Simulation summary

formula & space group & case & theory & remark & result \\
\hline
surface of amorphous Al$_{2}$O$_{3}$, initially clean, with HBr adsorbed at an areal density of 2.7 nm⁻² & - & surface unit cell of 1.11 nm² & r²SCAN+rVV10 & a rebuilt layer, which a real surface needn't reach; from a provisional projection; one patch of a glass that a learned potential made & pre-modification mean ICOHP of the back bonds to Al that survive, at surface O that becomes bonded to 1 added H -7.50 eV; back-bond strength as mean ICOHP after modification, intact O–Al bonds of surface O bonded to 1 added H -5.45 eV \\
Ir(111)-(2×2)-O (fcc hollow, 1/4 ML) & - & band of the symmetric Ir-O stretch of OH bonded to two Ir (one mode per cell) at the reacting site after the step Ru(EtCp)2 → C14H17Ru* + H* (Ru(EtCp)2 dissociates at a C-H bond of an ethyl's CH3), 1.0 nm² supercell & r²SCAN+rVV10 & such values missed their lab check in r2SCAN+rVV10; the product may have lower forms & harm. freq. 423 cm^-1; harmonic vibrational frequency upon H-to-D isotopic substitution 416 cm^-1 \\
free-standing (001) slab of polar orthorhombic (Pca21) Hf$_{0.5}$Zr$_{0.5}$O$_{2}$ with 6 cation layers & - & polar axis c, Hf and Zr in alternating planes, 1×2 cell, with 2 OH⁻ on the positive face and 2 H⁺ on the negative face, doped with 2 Dy for Hf and 1 O vacancy per 53 Å² cell, dopants in the outermost cation layer at the negative face & r²SCAN on r²SCAN+rVV10 geometries & the same calculation in r2SCAN+rVV10 missed its lab check; includes a lasting rearrangement of the host; includes the doped film's leaving its phase with the dopants in the middle; includes a move of the O vacancy to the surface with the dopants in the middle & segregation energy per Dy atom from the film center, negative if favored 0.006 eV per Dy \\
F-covered anatase TiO$_{2}$(101) surface with 5.2 nm⁻² terminal and 5.2 nm⁻² bridging F & - & C atom (bonded to 2 O and C) of intact adsorbed acetic acid, surface coverage 0.86 nm⁻² & r²SCAN ΔSCF on r²SCAN+rVV10 geometries & its lab check passed, but had no case like this; less sure, as electrons probably drifted into a level that the hole pulls down & C 1s binding energy (referenced to the vacuum level of the adsorbate-free surface, calibrated to one measured line) 295.96 eV \\
In$_{2}$O$_{3}$ in the amorphous phase & - & O atom (bonded to 4 In; 3.42 Å from the defect) at an O vacancy (charge +2; the missing O was bonded to 3 In; nearest metals In at 2.0 Å, In at 2.1 Å, In at 2.2 Å, In at 3.4 Å and In at 3.6 Å) & r2SCAN & such values missed their lab check; a learned potential made the glass & C_Q(¹⁷O) -1.11 MHz; EFG asymmetry parameter η 0.41 \\
carbon interstitial near the interface of nitrided SiO$_{2}$ on polar 4H-SiC surfaces & - & 5.6 Å into the amorphous SiO2 from interface 2, the C face, (000-1), of 4H-SiC against nitrided SiO2, bonded to 2 O + 1 Si at charge +2, bonded to 1 O + 2 Si at charge -2 & HSE06 & one site in one model & total spin moment in charge state +1 1 Bohr magnetons; C–O bond length, the shortest bond of the C atom, in charge state +1 1.330 angstrom; IAO partial charge on C (charge state +1) 0.03 e; Hirshfeld spin population of the most spin-polarized atom, C, charge state +1 0.55 Bohr magnetons \\
clean Si(001)-2x1, As top layer & - & neutral In atom on Si's site, surface cell area 2.36 nm² & rev-vdW-DF2//r²SCAN+rVV10 & r2SCAN+rVV10 missed its lab check & segregation energy from the ninth to the second atomic layer, negative if favourable -0.79 eV; segregation energy to the 3rd atomic layer from the 9th, between the dimer rows (negative = energetically favored) -0.54 eV; segregation energy to the 4th atomic layer from the 9th, between the dimer rows (negative = energetically favored) -0.31 eV; segregation energy from the ninth to the fourth atomic layer (under a dimer row), negative if favourable 0.27 eV; energy change on moving the atom from the ninth to the sixth layer -0.03 eV \\
fluorinated monoclinic HfO2(-111), with 18.3 F per nm² & - & ligand transfer F* + Al(CH3)3 → CH3* + AlF(CH3)2, which hands CH3 to a top Hf atom (originally bonded to 5 F and 3 O; already with 1 CH3 in place of as many F), 1.31 nm² cell & r²SCAN+rVV10 & a surface atom is also pulled from its site; the product has a lower form; the starting surface has a lower form; the surface is metastable, as it has a lower form & new C–Hf bond length in the product 2.16 angstrom \\
F-43m ZnTe containing 2.8×10²⁰ cm⁻³ of Li_Zn defects (1.56% of Zn sites) & - & periodically arranged neutral impurities, cell dimensions from r2SCAN+rVV10 for the undoped crystal, no spin-orbit interaction & r2SCAN & not checked against measurements & height of the L valley above the bottom of the conduction band in the pure host 0.355 eV; doping-induced shift of the L valley relative to the conduction band edge -0.006 eV \\
single H atom adsorbed on V(110) & - & - & PBEsol & - & nearest-neighbour distance to V at the saddle point for the most facile hop 1.80 angstrom; adatom height at the transition state of the easiest hop, relative to the clean surface's outermost atom 1.24 angstrom; Bader charge at the transition state of the lowest-barrier hop -0.53 e; absolute Hirshfeld spin moment of the adatom at the saddle point of the easiest hop 0.00 Bohr magnetons \\
amorphous InGaO_x (In/Ga = 2/1) & - & Ga atom (bonded to 4 O at 1.80 to 1.89 Å) (the higher in coupling of 2 such), defect-free, melt-quenched sample 6 & LAK on r²SCAN geometries & such values missed their lab check; a learned potential made the glass & C_Q(⁷¹Ga) 21.4 MHz \\
V_In defect in the interface region of Al$_{2}$O$_{3}$ on In$_{0.5}$Ga$_{0.5}$As(110) & - & depth 2.6 Å in In$_{0.5}$Ga$_{0.5}$As from interface 2, the lower (110) In$_{0.5}$Ga$_{0.5}$As face in contact with Al$_{2}$O$_{3}$, bonded to 4 As & r2SCAN & one site in one model; shallow levels aren't counted; includes a wider rearrangement of the stack; the defect moves or rebonds away from this site & stable charge state for E$_{F}$ from E$_{V}$ to E$_{C}$ in In$_{0.5}$Ga$_{0.5}$As -1 e \\
magnesium oxide (MgO) & - & sodium–vacancy complex (NaMg–VMg), charge 0, spin 3/2, about Cs symmetry, nucleus: Mg with 6 O at 2.00 to 2.22 Å, 4.7 Å from the atom with the most spin & DD-PBE0 on HSE06 geometries & the isotropic part lacks core polarization & A$_{iso}$(²⁵Mg) 1.80 MHz; anisotropic ²⁵Mg hyperfine coupling constant b (A∥ = a + 2b) -0.32 MHz \\
bare 4H-polytype SiC(11$\bar{2}$0) & - & surface Si atom (bonded to 3 C, and to O of the adsorbate; 0.1 Å below the adsorbate-free surface's top heavy atom; one of 3 alike) beside adsorbed atomic O, surface coverage 0.93 nm⁻² & r²SCAN+rVV10 & a bond of the surface opens & length of the shortest silicon–carbon bond 1.86 angstrom; longest Si–C bond length 1.91 angstrom; interatomic distance of the Si-O bond (substrate to adsorbate) 1.82 angstrom \\
a bilayer of MoSiGeN4 (N-Ge-N-Mo-N-Si-N from the bottom) on MoSi2N4 midway between AbBcBbA BaAcAaB and AbBcBbA CbBaBbC stacking & - & sites lettered from the bottom, anions in capitals, strained to a common lattice & optB86b-vdW & not checked against measurements & E − E(AbBcBbA BaAcAaB) 29.91 meV per unit cell; interlayer distance between facing atomic planes 3.024 angstrom; out-of-plane potential difference (top minus bottom, in vacuum) 573.0 mV \\
β-phase Si$_{3}$N$_{4}$(0001) with F and NH densities of 6.0 and 6.0 per nm² & - & C atom (in C6H18N3Zr; bonded to 3 H and N; one of 6 alike) of reacted Zr(NMe2)4 (split into C6H18FN3Zr (with F from the slab, with no bond to the surface) and C2H6N (on Si)), surface coverage 0.67 nm⁻² & r²SCAN ΔSCF on r²SCAN+rVV10 geometries & not checked against measurements; other products may be lower & C 1s core-level shift (CLS) vs. gas-phase Zr(NMe2)4 C bonded to 3 H and N, mean of 8 alike atoms 0.07 eV; initial-state part of the C 1s shift (relative to C bonded to 3 H and N in gaseous Zr(NMe2)4, a mean over 8 such atoms) 0.83 eV; screening contribution to the C 1s CLS vs. C bonded to 3 H and N in gas-phase tetrakis(dimethylamido)zirconium, mean of 8 such atoms -0.76 eV \\
free-standing (100) slab of antipolar orthorhombic (Pbca) Hf$_{0.5}$Zr$_{0.5}$O$_{2}$ with 6 cation layers & - & indices based on a 10.0 × 5.2 × 5.1 Å unit cell, alternating Hf/Zr layers, 1 substitution(s) of 2 Cl for one O per 27 Å² on each side & HSE06 on r²SCAN+rVV10 geometries & not checked against measurements; the k-mesh can miss a band edge & IP (average of both sides) 8.39 eV; electron affinity averaged over both surfaces 4.04 eV; computed electronic band gap (counting any surface states) 4.3 eV \\
TaN(001)/a-Al$_{2}$O$_{3}$/TaN(001) stack with 4.8 extra O atoms per nm² & - & O atom (bonded to 3 Al at 1.79 to 1.97 Å; 2.6 Å from the defect's centre; 3.8 Å into the amorphous Al2O3 from the electrode's outer plane) at F on O's site (2.1 Å into the amorphous Al2O3 from the electrode's outer plane) in a stack & LAK ΔSCF on r²SCAN geometries & atoms' shifts narrowly missed their lab check; one small model of the interface; the stack has a lower, rebuilt form; the shift's zero is unsure by a few tenths of an eV & O 1s core-level shift relative to the mean binding energy 3 to 5.5 Å from the metal in defect-free amorphous Al$_{2}$O$_{3}$ -0.05 eV \\
gaseous Co(NO)(py) & - & name: nitrosyl(pyridine)cobalt & ωB97M-V//ωB97X-D3(BJ) & not checked against measurements; a ground state's spin is unsure; spin-contaminated & adiabatic ionization energy (AIE) including structural rearrangement of the cation 5.69 eV \\
Se_N at an interfacial N dangling bond with Si2Ga back-bonds in Si$_{3}$N$_{4}$ on the polar faces of Al$_{0.25}$Ga$_{0.75}$N & - & 1.4 Å inside a-Si$_{3}$N$_{4}$, from interface 1, the metal face (0001) of Al$_{0.25}$Ga$_{0.75}$N against Si$_{3}$N$_{4}$ & HSE06 & one site in one model; shallow levels aren't counted; the carrier is trapped on other atoms nearby & equilibrium charge state with E$_{F}$ = E$_{VBM}$ of Al$_{0.25}$Ga$_{0.75}$N 1 e; most stable defect charge when the Fermi energy is at the bottom of the Al$_{0.25}$Ga$_{0.75}$N conduction band 0.00 e \\
amorphous InGaO_x (In/Ga = 1/1) & - & O atom (neighbours In at 2.03 Å (which has 5 O), In at 2.09 Å (6 O), In at 2.12 Å (5 O)), no defects, quench #5, broadening = 1 eV, energy calibrated to expt. ZnO peak & LAK with a full core hole on r²SCAN geometries & not checked against measurements; a learned potential made the glass & O K-edge absorption cross section at the 1st of 5 peaks 0.87 Mb; oxygen K-edge photoabsorption cross section at peak 2 of 5 0.71 Mb; O K-edge XANES peak cross-section (peak 3 of 5) 0.74 Mb; photoabsorption cross-section σ at O K-edge peak 4 of 5 0.57 Mb; photoabsorption cross-section σ at O K-edge peak 5 of 5 0.40 Mb \\
tetragonal strontium titanate & I4/mcm & substitutional rhodium on the titanium site (RhTi), M$_{tot}$ = 3 μ_B at q = +2, M$_{tot}$ = 2 μ_B at q = +1 & r2SCAN & depends on the cell's size; may include a distortion of the host itself; such energies were too low in their lab check & vertical emission energy for radiative capture of an electron by the defect in charge state +2 1.33 eV; vertical absorption energy for exciting a valence band electron to the defect at charge +2 0.97 eV \\
hexagonal boron nitride & - & antisite nitrogen on the boron sublattice (NB), defect charge +1, spin quantum number S = 1/2, quasi-D3h symmetry, lattice fixed at experiment & r²SCAN on HSE06 geometries & - & spin population summed over all B atoms 0.10 electrons; spin population summed over all N atoms 0.90 electrons \\
N,N'-dimethylacetamidinate detachment from adsorbed Al(Me-amd)(C$_{2}$H$_{5}$)$_{2}$ on aluminum-terminated NiAl(100), leaving Al(C$_{2}$H$_{5}$)$_{2}$* and Me-amd* & - & Me-amd: N,N'-dimethylacetamidinate & rev-vdW-DF2 & this method puts whole depositions too far uphill; a bond is so stretched that an adsorbate may be little more than its pieces & reaction energy at infinite separation of the adsorbed species 0.10 eV \\
gaseous Se2 & - & name: diselenium & binary-encounter-Bethe (BEB) theory on Hartree-Fock orbitals with an ωB97M-V threshold & this method missed its lab check & maximum total electron-impact ionization cross section 8.63 Å² \\
gaseous BH2Et & - & name: ethylborane & G0W0@ωB97X-D3(BJ)//ωB97X-D3(BJ) & - & binding energy of occupied level 7, counted from the highest, with levels of like energy grouped 17.0 eV \\
diamond cubic Si & Fd-3m & Pt on Si's site next to interstitial Li, charge -1, spin 1, about Cs symmetry, nucleus: Pt with 4 Si at 2.32 to 2.35 Å and 1 Li at 2.45 Å, part of the defect and with the most spin & PBEsol on HSE06 geometries & transition-metal guests' couplings missed their lab check; the ground state is unsure; sensitive to the k-mesh; rough, as it's sensitive to the k-mesh; the orbital term is left out, and may be large & ¹⁹⁵Pt dipolar hyperfine constant A$_{dip}$ (A$_{∥}$ = A$_{iso}$ + 2A_dip) -74.1 MHz \\
amorphous InGaO_x (In/Ga = 1/2) & - & O atom (bonded to 3 Ga; 3.04 Å from the defect) at an O vacancy holding one H (charge -1; as H on metal; the missing O was bonded to 1 In and 2 Ga; nearest metals Ga at 1.7 Å, Ga at 1.9 Å, In at 2.2 Å, In at 3.2 Å and Ga at 3.5 Å) & r2SCAN & such values missed their lab check; a learned potential made the glass; the structure isn't a minimum in HSE06; metals trap two of the electrons, and in HSE06 such forms are almost never as stable as charge +1 & C_Q(¹⁷O) 6.40 MHz; EFG asymmetry parameter η 0.52 \\
SiGe (F-43m) with Zn on 6.25% of the Ge sites (1.5×10²¹ cm⁻³) & - & ordered alloy, periodic array of neutral dopants, at the undoped r2SCAN lattice, no spin-orbit coupling & r2SCAN & not checked against measurements & depth of E$_{F}$ below the valence-band edge for rigid undoped-host bands with the same hole count 0.673 eV; density of states at the Fermi energy for a rigid-band model of the pristine host with equal hole density 7.8e+21 per eV per cm³ \\
amorphous 2:2:1 indium-gallium-zinc oxide & - & O atom (neighbours Ga at 1.87 Å (which has 4 O), Zn at 1.97 Å (4 O), Zn at 2.07 Å (5 O), In at 2.36 Å (6 O)), no defects, quench #7, broadening = 1 eV, energy calibrated to expt. ZnO peak & LAK with a full core hole on r²SCAN geometries & such values missed their lab check; a learned potential made the glass & O K-edge onset energy (σ = 0.25 Mb) 532.55 eV; centroid energy of the O K-edge absorption spectrum between 528 and 548 eV 538.21 eV; O K-edge XANES peak energy (peak 1 of 2) 535.5 eV; O K-edge NEXAFS peak energy (2nd peak out of 2) 536.8 eV \\
amorphous 1:3:2 indium-gallium-zinc oxide & - & In atom (with a share of the trapped electrons; neighbours O at 2.17, 2.24, 2.31, 2.40 and 2.61 Å; nearest metal Zn at 2.62 Å; 2.95 Å from the defect) at interstitial H (charge -1; as a hydroxyl; nearest metals Zn at 2.4 Å, Ga at 2.4 Å, In at 2.7 Å, Zn at 2.8 Å and Zn at 2.8 Å) & r2SCAN & not checked against measurements; a learned potential made the glass; metals trap two of the electrons, and in HSE06 such forms are almost never as stable as charge +1; without the cell's charged background, about 0.2 eV higher per unit of positive charge; with the core hole its sign may differ & initial-state ΔBE(In 1s) vs. the In mean in the defect-free film 0.00 eV; In 1s binding energy shift without final-state effects, relative to the same atom in the absence of the defect 0.36 eV \\
bixbyite In$_{2}$O$_{3}$(001) capped with amorphous Al$_{2}$O$_{3}$ & - & O atom (bonded to 1 H at 0.99 Å and 2 In at 2.26 to 2.30 Å; bonded to the added H; 4.5 Å into the bixbyite In2O3 from the interface) at Mg on In's site with added H (charge 0; 3.8 Å into the bixbyite In2O3 from the interface) in a stack & PBEsol ΔSCF on HSE06 geometries & atoms' shifts narrowly missed their lab check; one small model of the interface & core-level O 1s binding-energy shift (relative to the mean line inside the bixbyite In2O3 without the defect) 1.34 eV; initial-state part of the O 1s shift (relative to the mean line inside the bixbyite In2O3 without the defect) 0.56 eV; final-state (screening) part of the O 1s shift (relative to the mean line inside the bixbyite In2O3 without the defect) 0.78 eV \\